Calculated properties

r2SCAN meta-GGA predicts that RhIr2Ga4 (space group I4/mmm) has a resistivity × MFP, worst axis of 17.8 ×10⁻¹⁶ Ω m².

r2SCAN meta-GGA predicts that SrAg10Zn2 (space group Fmmm, #69) has a resistivity × MFP, worst axis of 15.5 ×10⁻¹⁶ Ω m².

r2SCAN meta-GGA gives Fe2VAl (space group P4/mmm, #123) a resistivity × MFP, worst axis of 72.6 ×10⁻¹⁶ Ω m².

r2SCAN meta-GGA predicts that MnNiRh4Ga2 (space group P4/mmm, #123) has a resistivity × MFP, worst axis of 25.9 ×10⁻¹⁶ Ω m² and a charge-current spin polarization P_j of 84 %.

r2SCAN meta-GGA gives YHfPd2 (space group P4/mmm, #123) a resistivity × MFP, worst axis of 14.3 ×10⁻¹⁶ Ω m².

r2SCAN meta-GGA gives Ti3Mn (space group P4/mmm, #123) a resistivity × MFP, worst axis of 21.9 ×10⁻¹⁶ Ω m².

r2SCAN meta-GGA gives Hf6Zn5In (space group Immm, #71) a resistivity × MFP, worst axis of 23.4 ×10⁻¹⁶ Ω m².

r2SCAN meta-GGA gives La2VN2 (space group C2/m, #12) a resistivity × MFP, worst axis of 39.5 ×10⁻¹⁶ Ω m².